Calculated properties

m-HfO2, magnesium replacing hafnium (MgHf), net spin moment: 1 μB for charge -1, 0 μB for charge -2
functional: HSE06
remark: one charge is never the lowest (negative U); such energies were too low in their lab check
vertical emission energy for radiative electron capture at charge state -1: 3.27 eV